{"formula": "ScYSb", "sg": "I4/mmm, No. 139", "xc": "r2SCAN+rVV10", "volume per atom [A^3/atom]": 26}
{"formula": "Sn4GaMg", "sg": "P2_1/c, No. 14", "xc": "r2SCAN", "volume per atom [A^3/atom]": 25}
{"formula": "ZnCo4Ti", "sg": "F-43m, No. 216", "xc": "r2SCAN", "volume per atom [A^3/atom]": 12}
{"formula": "CrCuSrS3", "sg": "P2_1/m, No. 11", "xc": "r2SCAN", "volume per atom [A^3/atom]": 19}
{"formula": "TiO(SO4)·H2O", "sg": "P2_12_12_1, No. 19", "xc": "r2SCAN", "volume per atom [A^3/atom]": 11}
{"formula": "Ir3RhCo4", "sg": "C2/m, No. 12", "xc": "r2SCAN", "volume per atom [A^3/atom]": 13}
{"formula": "V2MnSbO8", "sg": "Cmmm, No. 65", "xc": "r2SCAN+U", "volume per atom [A^3/atom]": 10}
{"formula": "RhMo3Nb4", "sg": "Pmmm, No. 47", "xc": "r2SCAN", "volume per atom [A^3/atom]": 16}
{"formula": "EuCaLi2F8", "sg": "I-4, No. 82", "xc": "r2SCAN", "volume per atom [A^3/atom]": 12}
{"formula": "Np3LiNa2S6", "sg": "C2/m, No. 12", "xc": "r2SCAN", "volume per atom [A^3/atom]": 23}
{"formula": "AlMg2BiO6", "sg": "R3, No. 146", "xc": "r2SCAN", "volume per atom [A^3/atom]": 11}
{"formula": "InNi4La2As3", "sg": "P-4m2, No. 115", "xc": "r2SCAN", "volume per atom [A^3/atom]": 18}